5-layer WS2 with AbA BaB AcA CbC BcB stacking, site order: bottom to top, uppercase = anion by r²SCAN+rVV10 (remark: not checked against measurements) → interlayer E_bind (per interface) 22.53 meV/Å², potential step (top vacuum minus bottom vacuum) -110.9 mV, out-of-plane 2D polarization (positive upward) -0.982 pC/m
4L WSe2 (AbA-CaC-BcB-CbC), site order: bottom to top, uppercase = anion by r²SCAN+rVV10 (remark: not checked against measurements) → interlayer E_bind (per interface) 22.03 meV/Å², potential step (top vacuum minus bottom vacuum) 97.4 mV, out-of-plane 2D polarization (positive upward) 0.862 pC/m
R-type MoSe2 homobilayer switching from AbA BcB to AbA CaC stacking by interlayer sliding, anion sites in capitals, lowest plane first, at a biaxial strain of +2% by rev-vdW-DF2 (remark: not checked against measurements; sensitive to the choice of valence shells) → interlayer BE 22.34 meV/Å², sliding activation barrier E_a 19.08 meV per unit cell, areal sliding energy barrier 1.952 meV/Å², ideal interlayer shear strength 511 MPa
5-layer stack of MoS2 in AbA BcB CaC BcB CaC stacking, site order: bottom to top, uppercase = anion by r²SCAN+rVV10 (remark: not checked against measurements) → interlayer E_bind (per interface) 22.13 meV/Å²